Computed values

- K2Zn3Po4 in P-4m2, No. 115, spin-restricted: r2SCAN meta-GGA mean atomic volume 34 Å3/atom
- Ga5C4 in P63/mmc, No. 194: r2SCAN meta-GGA mean atomic volume 12 Å3/atom
- KYGe in Pnma: r2SCAN meta-GGA mean atomic volume 30 Å3/atom
- YScF6 in P21/m, No. 11: r2SCAN meta-GGA mean atomic volume 11 Å3/atom
- K3TlSc2S6 in P-3m1, No. 164: HSE06 hybrid DFT mean atomic volume 24 Å3/atom
- Li2NiGeO4 in Imma, No. 74: r2SCAN+U mean atomic volume 9 Å3/atom
- ZrMnPd6 in P4/mmm, No. 123: r2SCAN meta-GGA mean atomic volume 15 Å3/atom
- RbTi2As2 in I4/mmm, No. 139: r2SCAN meta-GGA mean atomic volume 26 Å3/atom
- RbN in C2/m, No. 12: r2SCAN meta-GGA mean atomic volume 37 Å3/atom
- Mo5NiP2 in Pmmn, No. 59: r2SCAN+rVV10 mean atomic volume 14 Å3/atom
- InSnBSe5 in P3, No. 143: r2SCAN+rVV10 mean atomic volume 24 Å3/atom
- Cu3NbO4 in I23: r2SCAN meta-GGA mean atomic volume 13 Å3/atom
- Mn2AlSn3Si3 in Cmmm, No. 65: r2SCAN meta-GGA mean atomic volume 18 Å3/atom
- Th7Hf3O20 in P1, No. 1: r2SCAN meta-GGA mean atomic volume 14 Å3/atom
- MnCu4C2S2 in P-1, No. 2: r2SCAN+rVV10 mean atomic volume 14 Å3/atom
- CuAl3O6 in Pna21: r2SCAN meta-GGA mean atomic volume 9 Å3/atom